- Be$_2$HgSSe$_2$ [Cmc2$_1$, No. 36]: MACE-MPA-0 (machine-learned potential) G$_{VRH}$ 33.56 GPa, Young's modulus (Voigt–Reuss–Hill average) 86.63 GPa, VRH Poisson's ratio 0.291, longitudinal wave speed c$_L$ in a polycrystal 4.475 km/s, transverse elastic wave velocity in the polycrystal 2.430 km/s, θ$_D$ from the mean sound velocity 297.9 K